{"compound": "Hg5Se2Te3", "space_group": "Imm2", "system": "(100) surface, 6.9 Å film", "method": "revPBE+D3", "ionization energy [eV]": 4.9}